First-principles data

According to PBEsol on HSE06 geometries, F on O's site next to a vacancy of Ge in α-quartz GeO2 in P3121 (charge 0, spin 1/2, about C1 symmetry, nucleus: Ge with 4 O at 1.73 to 1.74 Å, 4.39 Å from the atom with the most spin) has a ⁷³Ge NQCC (eQV_zz/h) of 6.21 MHz and a net spin within the atom's Voronoi cell of 0.000 electrons. According to DD-PBE0 on HSE06 geometries, Ge on Y's site next to Hf on Y's site in cubic Y2O3 in Ia-3 (charge -1, spin 1/2, on the Y site with 6 O at a mean 2.28 Å and the Y site with 6 O at a mean 2.28 Å, about C1 symmetry, nucleus: Ge with 2 O at 1.91 to 1.95 Å, part of the defect and with the most spin) has a ⁷³Ge NQCC (eQV_zz/h) of 47.8 MHz and a net spin within the atom's Voronoi cell of 0.545 electrons. At the r2SCAN on HSE06 geometries level, Ge incorporated on the Hf sublattice in tetragonal HfO<sub>4</sub>Si in I4<sub>1</sub>/amd (charge +1, spin 1/2, about C1 symmetry, nucleus: Ge with 6 O at 1.89 to 2.01 Å, part of the defect, 2.91 Å from the atom with the most spin) (remark: the sign means little, as η is near 1) shows a ⁷³Ge NQCC (eQV_zz/h) of -23.5 MHz. According to DD-PBE0 on HSE06 geometries, the S–Ge complex (S<sub>O</sub>–Ge<sub>Si</sub>) in low quartz (O<sub>2</sub>Si) (charge -1, spin 1/2, about C1 symmetry, nucleus: Ge with 3 O at 1.81 to 1.84 Å and 1 S at 2.39 Å, part of the defect and with the most spin) (remark: a lower, rearranged state exists; the sign means little, as η is near 1) has a ⁷³Ge NQCC (eQV_zz/h) of 43.3 MHz. At the HSE06 level, the Ge–vacancy pair (V<sub>C</sub>–Ge<sub>C</sub>) in diamond (C) (charge 0, spin 1, about D3d symmetry, nucleus: Ge with 6 C at 2.02 to 2.03 Å, part of the defect, 2.02 Å from the atom with the most spin) shows a ⁷³Ge NQCC (eQV_zz/h) of -14.2 MHz, an EFG asymmetry parameter η of 0.00, a net spin within the atom's Voronoi cell of -0.023 electrons, a local s-channel spin population (PAW-sphere projection) of -0.034 electrons, a p-orbital spin population in the atom's PAW sphere of -0.086 electrons and an integrated d spin density inside the atomic PAW sphere of 0.104 electrons. At the HSE06 level, Ge incorporated on the Mg sublattice in MgO (charge +1, spin 1/2, about Oh symmetry, nucleus: Ge with 6 O at 2.07 to 2.11 Å, part of the defect and with the most spin) (remark: this charge is never the stable one) shows a ⁷³Ge NQCC (eQV_zz/h) of 0.00 MHz, a net spin within the atom's Voronoi cell of 0.356 electrons, a local s-channel spin population (PAW-sphere projection) of 0.402 electrons, a p-orbital spin population in the atom's PAW sphere of -0.005 electrons and an integrated d spin density inside the atomic PAW sphere of -0.003 electrons. At the PBEsol on HSE06 geometries level, the Ge–Ge complex (Ge<sub>La</sub>–Ge<sub>La</sub>) in A-La<sub>2</sub>O<sub>3</sub> (charge +1, spin 1/2, about C1 symmetry, nucleus: Ge with 3 O at 1.80 to 1.87 Å, part of the defect and with the most spin) (remark: this charge is never the stable one) shows a ⁷³Ge NQCC (eQV_zz/h) of -23.1 MHz and a net spin within the atom's Voronoi cell of 0.437 electrons. According to r2SCAN on HSE06 geometries, the O–Ge complex (O<sub>C</sub>–Ge<sub>Si</sub>) in 4H-CSi in P6<sub>3</sub>mc (4H polytype, charge +1, spin 1/2, on the hexagonal site of C and the quasi-cubic site of Si, about Cs symmetry, nucleus: Ge with 3 C at 1.93 Å, part of the defect and with the most spin) has a ⁷³Ge NQCC (eQV_zz/h) of -27.1 MHz and a net spin within the atom's Voronoi cell of 0.432 electrons. According to DD-PBE0 on HSE06 geometries, the Mg–Ge complex (Mg<sub>Al</sub>–Ge<sub>Al</sub>) in AlN (charge +1, spin 1/2, about Cs symmetry, nucleus: Ge with 4 N at 1.85 to 1.88 Å, part of the defect, 4.95 Å from the atom with the most spin) has a ⁷³Ge NQCC (eQV_zz/h) of 5.67 MHz and a net spin within the atom's Voronoi cell of 0.001 electrons.